beta-silicon nitride (P6$_3$/m, no. 176), palladium dopant on a silicon site (PdSi), charge -2, spin 1, about Cs symmetry
functional: r2SCAN on HSE06 geometries
combined contribution of all nitrogen atoms to the net spin magnetisation: 0.72 electrons
combined contribution of all palladium atoms to the net spin magnetisation: 1.19 electrons
combined contribution of all silicon atoms to the net spin magnetisation: 0.08 electrons

monoclinic ZrO2 (P21/c), N on O's site next to Y on Zr's site, charge +3, spin 1/2, on the O site with 3 Zr at a mean 2.09 Å, about C1 symmetry
functional: DD-PBE0 on HSE06 geometries
combined contribution of all nitrogen atoms to the net spin magnetisation: 0.64 electrons
combined contribution of all oxygen atoms to the net spin magnetisation: 0.35 electrons
combined contribution of all yttrium atoms to the net spin magnetisation: 0.00 electrons
combined contribution of all zirconium atoms to the net spin magnetisation: 0.01 electrons

wurtzite zinc oxide (P6$_3$mc, no. 186), nitrogen-sulfur pair (NO–SO), charge +2, spin 1/2, about C1 symmetry
functional: HSE06
combined contribution of all nitrogen atoms to the net spin magnetisation: 0.42 electrons
combined contribution of all oxygen atoms to the net spin magnetisation: 0.12 electrons
combined contribution of all sulfur atoms to the net spin magnetisation: 0.34 electrons
combined contribution of all zinc atoms to the net spin magnetisation: 0.12 electrons